DFT results

| Compound | Space group | Theory | ρ [g/cm³] | E$_{compound}$ − E$_{competing}$ phases [meV per atom] | Atomisation energy per atom [eV/atom] | Density of states at the Fermi level [per eV per atom] |
|---|---|---|---|---|---|---|
| F3 In1 Ta1 | P2$_{1}$/c | DFT (r2SCAN) | 6.45 | 86 | 5.02 | 0.11 |
| HfNi4As4 | Pm | r2SCAN+rVV10 | 9.16 | 58 | 4.75 | 0.53 |
| SnMoN | P-1 | r2SCAN+rVV10 | 6.51 | 90 | 5.07 | 0.24 |
| Be1 Ga2 Te2 | Cm | r2SCAN+rVV10 | 5.34 | 30 | 3.31 | 0.07 |